monoclinic Sr3Zn3Ga(20-1) surface in #12 by RPBE (remark: relaxed again to a volume 9% larger than its try's) => DFT (RPBE) adsorption energy for C* 2.95 eV
cubic Mn5PdS8(100) surface in #216 by RPBE => DFT (RPBE) adsorption energy for C* 4.17 eV